Calculated properties

* Pb₆Se₅S (P6̄2m): hybrid DFT (HSE06) formation energy per atom -0.54 eV atom⁻¹
* Al₅AsSb₄ (Imm2): PBEsol+D3(BJ) (remark: doubtful: it includes the strain energy of another functional's geometry) formation energy per atom -0.10 eV atom⁻¹
* SrScAs (P4/nmm): r2SCAN+SOC (remark: doubtful: it includes the strain energy of another functional's geometry) formation energy per atom -1.06 eV atom⁻¹
* ScY₄As₅ (I4/m): DFT (LDA) (remark: doubtful: it includes the strain energy of another functional's geometry) formation energy per atom -1.58 eV atom⁻¹
* CoCrV₂ (P4/mmm): DFT (r2SCAN) (remark: doubtful) formation energy per atom -0.08 eV atom⁻¹
* ScK₃H₄F₂ (P1̄): hybrid DFT (HSE06) formation energy per atom -1.38 eV atom⁻¹
* MoTiS₂Se₂ (Pm): DFT (r2SCAN) (remark: doubtful: it includes the strain energy of another functional's geometry) formation energy per atom -1.04 eV atom⁻¹
* ZnEuSbF (P4/nmm): DFT-PBEsol formation energy per atom -1.73 eV atom⁻¹